DFT results

r2SCAN+rVV10 predicts that ZrSnO4 in P2/c has a shear modulus of 77 GPa and an elastic modulus (E) of 202 GPa. r2SCAN+rVV10 predicts that hexagonal Ge2Sb2Te5 has a shear modulus of 26 GPa and an elastic modulus (E) of 64 GPa.